We ran DFT (PBEsol) on the (10-10) surface of HfZr2Ru3 (P-3m1) (7.9 Å film) and found that its work function Φ is 3.65 eV. We ran OFR2 on a (101) slab of tetragonal Al2Pt3Nb (#123) (13.7 Å thick film) and found that its work function Φ is 4.56 eV.